Simulation summary

At the PBEsol level, RuNi6Pd2 in Immm shows a spin polarisation near the Fermi level of -26.32 %.
According to SCAN, VAl4 in Im-3m has a spin polarisation near the Fermi level of -59.67 % and a largest spin moment on one atom of 0.636 μB.
At the r²SCAN level, Co3RuNi4Si4 in Pm shows a spin polarisation near the Fermi level of -31.35 % and a largest spin moment on one atom of 1.302 μB.
According to revTPSS, NiAgB2Br8 in P-3m1 has a spin polarisation near the Fermi level of -98.69 % and a largest spin moment on one atom of 0.904 μB.